Calculated properties

Crystal & Space group & Case & Theory & Remark & Site energy referenced to the most favourable position at the step [eV] \\
\hline
cubic TiN & Fm3̄m & atomic oxygen adsorbed on the (100) surface, unreconstructed, with the step along [010], on the vicinal (501) surface with terraces 10.5 Å wide, one O per 8.4 Å of step, with O at the step, bonded to 1 N of the step's edge & DFT (PBEsol) & not checked against measurements; on a coarse k-mesh; may be a saddle & 3.53 \\